DFT results

Calculations on BaPtO3 (space group Cmcm) (on the lattice of SrPtO3) with DFT-r2SCAN yield a computed E_gap of 1.07 eV. Calculations on RaMgPH (space group P3m1) (+0.5% isotropic strain within the (0001) plane) with PET-MAD-S 1.6+D3(BJ) (machine-learned potential) yield a volume per atom of 23.2 Å3/atom.